ωB97M-V/SMD//B3LYP-D4 with 12 explicit outer waters predicts that [PbCl2(OH)(H2O)]− in water (singlet seesaw complex) has a summed IAO partial charge of the outer waters of -0.26 e.
r2SCAN+rVV10 predicts that one Al atom on free-standing pristine monolayer 1T-PtSe2 (where it lands) (remark: this method missed its lab check) has a vertical distance from the sheet midplane of 2.78 Å.
harmonic transition-state theory on RPBE//rev-vdW-DF2 gives *SiH3Br → *SiH3 + *Br on NbSi2(10-12) (Si-terminated) (remark: it probably has a faster way to split) a log10 k_fwd (s⁻¹) at 200 °C of 11.1, a log10 k_fwd (s⁻¹) at 300 °C of 11.3, a log10 k_fwd (s⁻¹) at 400 °C of 11.5, a log10 k_b (s⁻¹ per site, unit coverages) at 300 °C of 5.9 and a log₁₀ of the surface reaction probability per collision from the gas phase at 300 °C of -3.6.
HSE06-D3(BJ)//r2SCAN+rVV10 predicts that the reaction O-[C6H15Si]* + HfCl4 → O-HfCl3* + [C6H15Si]Cl at a full inhibitor layer of butyl(dimethylamino)dimethylsilane (bound by SiMe2(nBu)(NMe2) + H* → SiC6H15* + C2H7N; 2.1 per nm²) on amorphous SiO2 with 4.1 OH/nm² (1.45 nm² supercell) (remark: not checked against measurements; one patch of a glass that a learned potential made; the slab has a lower form) has an E_TS − E(separated reactants) of 1.21 eV, a reaction barrier from the adsorbed state of 2.14 eV, a ΔE, separated reactants → adsorbed products of 0.35 eV and a ΔE_rxn (separated reactants → separated products) of 0.72 eV.
ωB97M-V/C-PCM//B3LYP-D4 predicts that the aqueous reaction Si(OH)3-OH + H3PO4 (Si-O bond cleavage) (3 additional explicit water molecules, 1 M etchant, associative mechanism) (remark: this method missed its lab check) has a Gibbs energy ΔG of the post-reactive complex relative to the reactants at infinite separation (25 °C) of 6.0 kJ/mol.
r²SCAN predicts that wurtzite-type Al0.75Sc0.25N with gallium substituted on 16.7% of the cation sites ((0001)-oriented film at +3% biaxial strain, single Al28Sc12Ga8N48 special quasirandom structure) (remark: not checked against measurements) has a cell length a of 3.328 Å and a c-axis lattice parameter of 4.909 Å.
r2SCAN+rVV10 predicts that ZnMe2 adsorbed on amorphous InGaZnO4 with 6.9 OH per nm² (molecular adsorption, coverage 0.86 nm⁻²) (remark: one small patch, and a learned potential made the glass; the surface is metastable, as it has a lower form) has a net charge of the adsorbed species by Bader partitioning of -0.01 e and an adsorption-induced vacuum level shift of 0.04 eV.
a collision-limit estimate on ωB97M-V//PBE0-D3(BJ) predicts that the gas-phase reaction HfCl3(Me-amd) → HfCl3 + Me-amd (Me-amd: N,N'-dimethylacetamidinato) (remark: not checked against measurements; unsure, as CCSD(T) disagrees) has a log10 of the upper limit to the high-pressure-limit rate constant (s⁻¹) at 200 °C of -35.5, a log10 of the upper limit to the high-pressure-limit rate constant (s⁻¹) at 300 °C of -26.0 and a log10 of the upper limit to the high-pressure-limit rate constant (s⁻¹) at 400 °C of -19.4.
HSE06 on r2SCAN+rVV10 geometries gives t-ZrO2:Sc (P42/nmc) with 6.25% Sc on the cation sublattice and 1.56% charge-compensating V_O on the O sublattice (epitaxially strained to the (111) plane of the polar phase at +3% biaxial strain, in its own lowest-energy orientation, single Zr30Sc2O63 SQS) (remark: the same calculation in r2SCAN+rVV10 missed its lab check; the polar phase is strongly distorted; the tetragonal cell is distorted, and is tetragonal only on average) a relative energy with respect to the ferroelectric Pca2_1 film of -10.8 meV per formula unit.
GGA-PBEsol gives interstitial B segregated to the (114)[1-10] STGB of C11b-structured WSi2 (one impurity atom per 0.82 nm²) (remark: not checked against measurements) a change in Griffith work of interfacial separation per solute atom (Rice-Wang, negative if embrittling), solute at the energetically preferred site on either fracture surface of -1.07 eV.
r2SCAN + T-matrix and Boltzmann transport gives Ga on Si's site in zinc-blende GeSi (F-43m) (ordered model, charge -1, no free-carrier scattering, 1e20 defects/cm³) (remark: this method missed its lab check on dopants that give free carriers; the real, disordered material conducts heat much less well) a phonon thermal conductivity k_ph at room temperature for a Casimir length of 20 nm of 8.75 W/(m K), a phonon thermal conductivity k_ph at room temperature for a Casimir length of 100 nm of 19.8 W/(m K) and a phonon thermal conductivity k_ph at room temperature for a Casimir length of 1000 nm of 40.4 W/(m K).
scalar-relativistic ωB97M-V gives an isolated pair of neutral F and Ta atoms (lowest electronic state found, spin-unrestricted) (remark: unlike r2SCAN's) a net unpaired electron count at an internuclear distance of 1.5 Å of 2.
LDA gives polar orthorhombic (Pca21) HfO2 with Sr on 3.12% of the cation sites and compensating vacancies on 1.56% of the O sites ((111) film at -3% biaxial strain, one quasi-random Hf31SrO63 cell, single domain, axis 1 the long one and 3 along the polarization as counted from fluorite) (remark: not checked against measurements) an elastic tensor component C11 of 457 GPa, an elastic tensor component C22 of 401 GPa, an elastic tensor component C33 of 364 GPa, an elastic tensor component C23 of 134 GPa, an elastic tensor component C13 of 154 GPa and an elastic tensor component C12 of 198 GPa.
ωB97M-V//ωB97X-D3(BJ) gives gaseous GeOI⁺ (rearranged, cation of: iodooxogermanium) a GS spin multiplicity of 1.
HSE predicts that wurtzite AlN with La on 8.33% of the cation sites (stress-free, one quasi-random Al44La4N48 cell) (remark: the same calculation in r2SCAN+rVV10 missed its lab check) has a k_t² of 6.5 %.
HSE predicts that a nitrogen antisite on the silicon site in β-trisilicon tetranitride (P6_3/m) (μ_tot(q = -3) = 0 μB, μ_tot(q = -4) = 1 μB, q = -3 in a metastable atomic configuration) (remark: a lower electronic state was found; one charge is never the lowest (negative U); the same atoms are lower as another defect; an unsure charge correction; such values missed their lab check) has an energy released on relaxing charge state -3 from the equilibrium geometry of charge state -4 to its own of 1.39 eV.